First-principles data

With r²SCAN, we obtain for FePt<sub>2</sub>Ni (No. 10) a magnetic moment of 1.15 μB/atom.